Computed values

Calculations on CoCrWO6 (cobalt chromium tungsten oxide) in P42nm, No. 102 with r2SCAN+U yield a F_vib(50 K) of 78 meV per atom, a F_vib(100 K) of 77 meV per atom, a F_vib(200 K) of 72 meV per atom, a F_vib(298 K) of 59 meV per atom, a F_vib(600 K) of -12 meV per atom and a F_vib(1000 K) of -160 meV per atom.